Simulation summary

Q: What does DFT (PBEsol) give for K<sub>4</sub>InIBr<sub>4</sub> (space group I4/m)?
A: The electron effective mass m* is 0.34 m0.

Q: What does DFT (PBEsol) give for Tl<sub>4</sub>GeSb<sub>2</sub>Te (space group I-42m)?
A: The density of states N(E) averaged over approximately E<sub>F</sub> ± 0.2 eV is 0.098 states/eV per atom, the polycrystalline shear modulus in the Voigt-Reuss-Hill approximation is 14.15 GPa, the polycrystalline Young's modulus (Hill) is 37.40 GPa, the C<sub>11</sub> is 46.42 GPa, the C<sub>12</sub> is 29.27 GPa and the C<sub>13</sub> is 28.89 GPa.

Task: estimate the DFT (LDA) result for NbPd<sub>2</sub>Pt (space group P4/mmm).
Answer: heat of formation -0.43 eV per atom

Task: estimate the DFT (PBEsol) result for InGaPSb (space group Pmm2) (uniaxial [100] strain of +3%).
Answer: lowest ω<sub>opt</sub>(Γ) (< 0 if imaginary) 30.97 cm^-1

Q: What does DFT (r2SCAN) give for In<sub>2</sub>Ga<sub>2</sub>As<sub>3</sub>Sb (space group R3m)?
A: The volume is 27.2 Å³/atom.

Q: What does DFT (PBEsol) give for MgAl<sub>5</sub> (space group P1)?
A: The density of states N(E) averaged over approximately E<sub>F</sub> ± 0.2 eV is 0.401 states/eV per atom, the direction-averaged ω<sub>p</sub> is 10.10 eV and the directionally averaged resistivity–mean free path product is 6.375 10⁻¹⁶ Ω m².

Q: What does DFT (r2SCAN) give for Cs<sub>2</sub>Ag<sub>2</sub>HfSe<sub>3</sub>S (space group P1)?
A: The max. Γ phonon freq. (computed cell) is 351.0 cm^-1 and the E<sub>mix</sub> (ref. Cs<sub>2</sub>Ag<sub>2</sub>HfSe<sub>4</sub> and Cs<sub>2</sub>Ag<sub>2</sub>HfS<sub>4</sub>, both C222) is 0.538 meV atom⁻¹.

Task: estimate the rVV10 result for RuNO<sub>2</sub>F<sub>6</sub> (space group Cmmm) (pressurized to 1.5 GPa) (remark: doubtful: it relaxed to a cell whose proportions differ from the given one's by over 8%).
Answer: volume 12.3 Å³/atom

Task: estimate the DFT (LDA) result for RbMgAsBrCl<sub>5</sub> (space group P1).
Answer: E<sub>mix</sub> (ref. RbMgAsCl<sub>6</sub> and RbMgAsBr<sub>6</sub>, both P312) -1.915 meV atom⁻¹

Q: What does DFT (PBEsol) give for BeCu<sub>2</sub>SnSeS<sub>3</sub> (space group P1) (pressurized to 5 GPa)?
A: The lowest ω<sub>opt</sub>(Γ) (< 0 if imaginary) is 65.88 cm^-1.

Task: estimate the hybrid DFT (HSE06) result for AlVCl<sub>6</sub> (space group R-3).
Answer: volume 21.2 Å³/atom

Q: What does r²SCAN+rVV10 give for Ga<sub>5</sub>AlSb<sub>5</sub>As (space group P3m1)?
A: The volume is 27.5 Å³/atom.